Pd on C's site in C (Fd-3m) (charge -1, spin 3/2, about Td symmetry, nucleus: C with 4 C at 1.52 to 1.54 Å, 5.06 Å from the atom with the most spin, mean of 12 alike) was studied in PBEsol on HSE06 geometries, where its isotropic ¹³C hyperfine coupling a equals 1.81 MHz, its axial ¹³C hyperfine coupling b (A∥ = a + 2b) equals 0.39 MHz and its net spin on the atom (in its Voronoi cell) equals 0.007 electrons.

A surface Al atom (bonded to 9 Al, and to B of the adsorbate; level with the adsorbate-free surface's top heavy atom; one of 2 alike) beside the adsorbed product of the step BCl3 → BCl2* + Cl* on clean Al(111) (surface coverage 0.91 nm⁻²) was studied in PBEsol ΔSCF on r2SCAN+rVV10 geometries (remark: its lab check passed, but had no case like this; the product may have lower forms), where its core-level Al 2p3/2 binding energy (from the Fermi level, calibrated to one measured line) equals 72.48 eV and its core-level Al 2p3/2 binding-energy shift (relative to the substrate's own line) equals -0.16 eV.

substitutional C on the Si site near the Al₂O₃/4H-SiC(0001) interface (1.0 Å into the 4H-SiC from interface 1, the Si face, (0001), of 4H-SiC against Al2O3, at a site bonded to 3 C + 1 O, Fermi level at the VBM of 4H-SiC, against graphite and Si) was studied in DFT-r2SCAN (remark: one site in one model; not checked against measurements), where its formation energy (charge +1) equals 4.76 eV.

Within rev-vdW-DF2, the reaction MoH2Cp2(g) + 2 SiH3N(CH3)2(g) → MoSi2(s) + 2 CpH(g) + 2 CH3NCH2(g) + 4 H2(g) (remark: this method missed its lab check, putting depositions too far uphill) is found to have an electronic reaction energy of 1.37 eV, a reaction free energy with each gas at 1 bar (200 °C) of -2.12 eV, a reaction free energy with each gas at 1 bar (300 °C) of -2.76 eV and a reaction free energy with each gas at 1 bar (400 °C) of -3.40 eV.

An O atom (neighbours Ga at 1.83 Å (which has 5 O), Zn at 1.92 Å (4 O), Zn at 1.93 Å (3 O); 2.93 Å from the defect) at an O vacancy (charge 0; the missing O was bonded to 1 Ga and 3 Zn; nearest metals Zn at 1.4 Å, Zn at 1.8 Å, Zn at 1.8 Å, Ga at 3.2 Å and Zn at 3.2 Å) in amorphous Ga-Zn oxide (Ga:Zn = 1:2) (1 eV broadening, energy scale calibrated to ZnO's measured peak) was studied in LAK with a full core hole on r2SCAN geometries (remark: not checked against measurements; a learned potential made the glass; includes a lasting rearrangement of the glass), where its peak cross-section of the O K-edge absorption (1st of 2 peaks) equals 1.11 Mb and its peak cross-section of the O K-edge absorption (2nd of 2 peaks) equals 0.36 Mb.

Within PBEsol ΔSCF on r2SCAN+rVV10 geometries, a Cl atom (in Cl3Si; bonded to Si) of the adsorbed product of the step SiCl3* → SiCl2* + Cl* (earlier: Si2Cl6 dissociates at its bond to SiCl3; SiCl3 = trichlorosilyl) on bare, unpassivated (-111) surface of the monoclinic polymorph of HfO₂ (surface coverage 0.76 nm⁻²) (remark: not checked against measurements; the product may have lower forms) is found to have a core-level Cl 2p3/2 binding-energy shift (relative to Cl bonded to Si in gaseous Si2Cl6) of -2.13 eV.

Within RPBE ΔSCF on r2SCAN+rVV10 geometries, a C atom (bonded to H, 2 C and Mo; C-C 1.47 to 1.48 Å, C-Mo 2.23 Å) of intact adsorbed Mo(C6H6)2 on clean Ru(0001) (surface coverage 0.99 nm⁻²) (remark: its lab check passed, but had no case like this; partly dissociated, with a bond stretched by over 18%; at best metastable, as a reacted form is lower) is found to have a core-level C 1s binding energy (from the Fermi level, calibrated to one measured line) of 283.71 eV.

Within transition-state theory on r2SCAN+rVV10, the etch step (*N)2Si(OH)2 + H3PO4(g) → (*N)Si(OH)2(OPO(OH)2)···*NH (H3PO4 adding across the Si-N back bond; once the site has reacted with 1 H2O; the site also has a dative bond to *NH2) on beta-Si₃N₄ (0001) surface bearing 6.0 NH₂ and 6.0 NH per nm² (1.50 nm² supercell) (remark: this method missed its lab check on barriers; a higher saddle may lie on the way) is found to have a log10 of the rate constant of crossing the barrier in s⁻¹ (from the adsorbed state, 25 °C) of 0.2, a log10 of the rate constant of crossing the barrier in s⁻¹ (from the adsorbed state, 250 °C) of 6.0 and a log10 of the rate constant of crossing the barrier in s⁻¹ (from the adsorbed state, 600 °C) of 9.2.

Within DFT-r2SCAN, C on N's site next to Ca on Al's site in wurtzite AlN (P63mc) (charge +4, C1 symmetry) is found to have a bond length C-N (at the defect) of 1.170 Å and a net spin moment of 0 μB.

Re_Al in AlRh (Pm-3m) was studied in DFT-r2SCAN (remark: not checked against measurements), where its solution energy (against bulk Re and bulk Al) equals 4.30 eV.

Within LAK on r2SCAN geometries, an O atom (bonded to 3 In and 1 Ga at 1.93 to 2.27 Å) in amorphous indium-gallium oxide (2:1 In:Ga) (non-defective cell, melt-quench realization 8) (remark: such values missed their lab check; a learned potential made the glass) is found to have a quadrupole coupling C_Q of ¹⁷O of -2.29 MHz.

An In atom (bonded to 5 O; 3.09 Å from the defect) at interstitial H (charge +1; as a hydroxyl; nearest metals Zn at 2.4 Å, In at 2.5 Å, Zn at 2.5 Å, In at 2.6 Å and Zn at 3.0 Å) in amorphous indium-zinc oxide (1:3 In:Zn) was studied in DFT-r2SCAN (remark: not checked against measurements; a learned potential made the glass; without the cell's charged background, about 0.2 eV higher per unit of positive charge; with the core hole its sign may differ), where its initial-state In 1s binding-energy shift (relative to its element's mean in the defect-free film) equals 0.03 eV and its initial-state In 1s binding-energy shift (relative to the same atom without the defect) equals 0.03 eV.

Within harmonic transition-state theory on RPBE//rev-vdW-DF2, the reaction Ru(acac)2(CO)2* → Ru(acac)2(CO)* + CO* on Al-terminated RuAl(100) precovered with 1.9 CH3CH(CH2)CH3 per nm² (1.61 nm² cell, acac: acetylacetonate) (remark: may be too fast, as any rise to the separated fragments isn't counted) is found to have a log10 of the forward rate constant in s⁻¹ (200 °C) of -3.3, a log10 of the forward rate constant in s⁻¹ (300 °C) of -0.7, a log10 of the forward rate constant in s⁻¹ (400 °C) of 1.1 and a log10 of the reaction probability per collision from the gas (300 °C, if the layer doesn't block it) of -14.0.

The reaction O-Al(iBu)2* + H2O → O-Al(iBu)(OH)* + isobutane (co-reactant's ligand exchange; following O-H* + Al(iBu)3 → O-Al(iBu)2* + isobutane; the grafted Al is bonded to one O and one OH of the surface) on OH-terminated α-cristobalite SiO₂(101) with 4.9 OH nm⁻² as single silanols (cell area 1.63 nm²) was studied in HSE06-D3(BJ)//r2SCAN+rVV10, where its lowest unoccupied level of the slab (after the step, with any gaseous product gone, relative to vacuum) equals -1.33 eV.

Within optB88-vdW on rev-vdW-DF2 geometries, an ordered monolayer of the sulfonic acid C6H6O3S (R-SO3H → RSO3* + ½ H2, R = phenyl) on clean Pt(111) (coverage 5 molecules nm⁻², 2 per surface cell) (remark: not checked against measurements; noisy by about 0.05 eV) is found to have a work function of the uncoated surface of 5.98 eV.

the hydrolytic cleavage of the Si-O bond in aqueous Si(CH₃)(OH)₂-OSiH₃ (a cluster representing a low-k OSG dielectric) (6 additional explicit water molecules, pure water, associative mechanism) was studied in B3LYP-D4/C-PCM (remark: this method missed its lab check), where its Gibbs energy rise at 25 °C (between the two points that set ωB97M-V's barrier) equals 97.6 kJ/mol.

Within optB86b-vdW on r2SCAN geometries, Sc on Ti's site in TiSi2 (Fddd) (rich limits set by the pure elements or spontaneous vacancies, ignoring other compounds) (remark: not checked against measurements) is found to have a solution energy (Ti-rich, Sc from bulk Sc) of 0.71 eV and a solution energy (Si-rich, Sc from bulk Sc) of -0.94 eV.

An Al atom (bonded to 3 O at 1.75 to 1.79 Å and 1 N at 1.76 Å; 2.4 Å into the amorphous Al2O3 from the electrode's outer plane) in a stack of TaN(001)/a-Al₂O₃/TaN(001) stack was studied in r2SCAN ΔSCF (remark: atoms' shifts narrowly missed their lab check; one small model of the interface; the stack has a lower, rebuilt form; the shift's zero is unsure by a few tenths of an eV; the frozen core made Al's shifts 12% off in test molecules), where its core-level Al 2p binding-energy shift (relative to the mean line 3 to 5.5 Å from the metal in the amorphous Al2O3) equals -1.20 eV.

the aqueous SiF₃-OSiH₃ + H₃PO₄ reaction (Si–O cleavage, SiO₂ cluster model) (plus 2 explicit H2O, etchant conc. 1 M, proceeding associatively) was studied in ωB97M-V/SMD//B3LYP-D4 (remark: this method missed its lab check; the change with temperature is unreliable), where its Gibbs energy barrier at 80 °C (largest rise from the reactants or any minimum reached first) equals 59.6 kJ/mol, its log10 of the Eyring rate per bond in s⁻¹ (80 °C, 1 mol/L of etchant) equals 4.0, its Gibbs energy barrier at 160 °C (largest rise from the reactants or any minimum reached first) equals 75.0 kJ/mol and its log10 of the Eyring rate per bond in s⁻¹ (160 °C, 1 mol/L of etchant) equals 3.9.

Within rev-vdW-DF2//r2SCAN+rVV10, the etch step (*Ge)(*GeH)2GeH + Br(g) → (*Ge)(*GeH)2Ge• + HBr(g) (Br• taking H) on H-terminated Ge(110) (one H per surface Ge atom) (cell area 1.36 nm²) (remark: not checked against measurements; other bonds change too; without the halogen atom's spin-orbit coupling) is found to have a reaction energy (from the separated reactants to the separated products) of -0.94 eV and a reaction energy (from the separated reactants to the adsorbed products, before desorption) of -1.24 eV.

Within rev-vdW-DF2, SiH₃SiHSiH₃/IrSi(011) (b < a < c setting, Si-terminated) with 5.1 F/nm² preadsorbed (supercell area of 1.57 nm²) (remark: a bond is so stretched that an adsorbate may be little more than its pieces; an adsorbed state may be short-lived) is found to have a shortest bond from adsorbate Si to surface Ir of 2.35 Å, a shortest bond from adsorbate H to surface Ir of 1.62 Å, a shortest bond from adsorbate Si to surface Si of 2.93 Å, a longest Si-H bond length within the adsorbate of 1.79 Å and a longest Si-Si bond length within the adsorbate of 2.37 Å.

Within r2SCAN with half a core hole, an O atom (neighbours Zn at 2.05 Å (which has 4 O), In at 2.08 Å (4 O), In at 2.10 Å (6 O), In at 2.17 Å (5 O); 2.25 Å from the defect) at an O vacancy (charge +2; the missing O was bonded to 1 In and 3 Zn; nearest metals Zn at 1.9 Å, Zn at 2.4 Å, Zn at 2.4 Å, In at 2.6 Å and Zn at 3.1 Å) in amorphous phase of In-Ga-Zn-O with 2:1:2 cation stoichiometry (broadening = 1 eV, energy calibrated to expt. ZnO peak) (remark: such values missed their lab check; a learned potential made the glass) is found to have an onset of the O K-edge absorption (where the cross-section reaches 0.25 Mb) of 531.46 eV, a centroid of the O K-edge absorption (over 528 to 548 eV) of 538.71 eV, a peak energy of the O K-edge absorption (1st of 2 peaks) of 534.2 eV and a peak energy of the O K-edge absorption (2nd of 2 peaks) of 537.9 eV.

Within optB86b-vdW on r2SCAN geometries, Fe_Ni in Ni₂Si (Pnma) (lowest of the nonequivalent sites, elemental-reference or zero-vacancy-energy bounds for the rich limits, equilibrium with other compounds disregarded) (remark: not checked against measurements) is found to have a solution energy (Ni-rich, Fe from bulk Fe) of 0.42 eV and a solution energy (Si-rich, Fe from bulk Fe) of -0.39 eV.

Within DFT-HSE06, vanadium (V, which isn't a vacancy) on Y's site in rhombohedral YOF (R-3m) (remark: less sure for a partly filled d or f shell; the host's gap may be too narrow; this method missed its lab check) is found to have a transition level above valence band (+2/+1) of 2.26 eV, a transition level below conduction band (+2/+1) of 4.38 eV, a transition level above valence band (+1/0) of 3.07 eV, a transition level below conduction band (+1/0) of 3.57 eV, a transition level above valence band (0/-1) of 4.83 eV and a transition level below conduction band (0/-1) of 1.81 eV.